Computed values

Q: What does r2SCAN molecular dynamics give for the recoil ejection of Ga from the surface of bare GaP(110) (kick along the outward normal to the Ga atom, which has 3 Ga-P bonds to the surface and lies 0.60 Å below the highest atom, 1.25 nm² cell at 0 K) (remark: not checked against measurements)?
A: The estimated outward kinetic energy of the ejected Ga atom after a recoil of 7.103 eV is 0.21 eV, the estimated outward kinetic energy of the ejected Ga atom after a recoil of 7.494 eV is 0.54 eV and the estimated outward kinetic energy of the ejected Ga atom after a recoil of 9.182 eV is 2.19 eV.